HSE06+D3(BJ) gives VClBr3 [#31] (at 2 GPa) a computed band gap of 1.82 eV.
vdW-DF2 gives Li2Zn2AsP [#8] (remark: doubtful: the gap is so narrow that the bands may be inverted) an average electron effective mass of 0.03 mₑ.
DFT (PBEsol) gives HfNb3C2N2 [#156] a heat of formation of -0.75 eV atom⁻¹.
DFT-LDA gives Y7InO12 [Pm] (remark: doubtful) a hole effective mass mh* harmonically averaged over directions of 2.260 mₑ.
DFT-LDA predicts that PdTeO3 [P21/m] (-1% biaxial strain in the (001) plane) has a computed Eg^dir of 0.668 eV.
LMBJ predicts that Cd2ZnO3 [Cc] has a hole effective mass mh* harmonically averaged over directions of 0.811 mₑ.
DFT (PBEsol) predicts that MgHfIrIn [#216] has a V/N of 17.9 A^3/atom.
PET-MAD-S 1.6 (machine-learned potential) predicts that Fr2BaSrF6 [#225] (-1% biaxial strain in the (111) plane) has an energy difference ΔE with respect to the unstrained lattice of 0.298 meV atom⁻¹ and an average of the two in-plane principal stresses (tension taken as positive) of -0.266 GPa.
HSE06 hybrid DFT gives Rb2Ag2SeTe [P-6m2] (-3% biaxial strain in the (10-10) plane, other dimensions held) a computed Eg^dir of 0.684 eV, an energy difference ΔE with respect to the unstrained lattice of 11.60 meV atom⁻¹ and an average of the two in-plane principal stresses (tension taken as positive) of -2.025 GPa.
HSE06 hybrid DFT gives Mo2Si [#162] a heat of formation of 0.32 eV atom⁻¹.
HSE06 hybrid DFT gives PbCd2S2Se [#36] a lowest ω_opt(Γ) (< 0 if imaginary) of 38.59 cm-1.
DFT (PBEsol) predicts that Y2HfNbSi2 [#115] (remark: without LO-TO splitting) has an ω_max(Γ) of 293 cm-1.
r2SCANh predicts that K2YInO4 [#10] has a computed Eg^dir of 4.139 eV.
rVV10 gives Al2GaP3Ge3S3 [P31m] a V/N of 22.6 A^3/atom.
HSE06 hybrid DFT predicts that AuCu3 [#194] (on the lattice of PdCu3) has a DOS within ~0.2 eV of EF of 0.241 states/eV per atom.
DD-PBE0 predicts that HfPt2S2Se4 [#12] has a computed band gap of 1.05 eV.
vdW-DF-cx gives Hf2Se4BrCl3 [#1] (remark: doubtful: it includes the strain energy of another functional's geometry) a heat of formation of -1.34 eV atom⁻¹.
PET-OMat-S (machine-learned potential) gives Cs2MgTiTe4 [I-42m] a V/N of 40.3 A^3/atom.
DFT-LDA gives Sc3Pt2 [#164] a DOS within ~0.2 eV of EF of 0.558 states/eV per atom.
TASK predicts that Cs2NaInCl4 [P2/m] has a computed Eg^dir of 4.765 eV.
PET-OMAD-S (machine-learned potential) predicts that ZnY2ScN [#123] has a V/N of 19.4 A^3/atom.
PBEsol+SOC gives MnFe2Pt [#139] (remark: not the ground state) a DOS within ~0.2 eV of EF of 0.941 states/eV per atom, a maximum atom-resolved spin moment of 3.083 Bohr magnetons and a maximum absolute m_orb over all atomic sites of 0.075 Bohr magnetons.
WC gives TiTa2CN2 [#164] a DOS within ~0.2 eV of EF of 0.420 states/eV per atom.
r2SCAN meta-GGA gives MnGa2 [P4/mmm] an a of 4.316 Å, a lattice constant c of 2.620 Å, a ρ_calc of 6.612 g/cm3 and a mean NN distance of 2.525 Å.